W (space group Im-3m), ordered alloy with Ir on 1 of 16 W sites, neutral W15Ir cell of symmetry Pm-3m, in tension along [100], other stresses relaxed | r2SCAN | distance between the W-W neighbours that the load stretches most (at 0% tensile strain) 3.184 Å | distance between the W-W neighbours that the load stretches most (at 1% tensile strain) 3.218 Å | distance between the W-W neighbours that the load stretches most (at 2.5% tensile strain) 3.268 Å | distance between the W-W neighbours that the load stretches most (at 5% tensile strain) 3.354 Å | distance between the W-W neighbours that the load stretches most (at 7.5% tensile strain) 3.441 Å | distance between the W-W neighbours that the load stretches most (at 10% tensile strain) 3.533 Å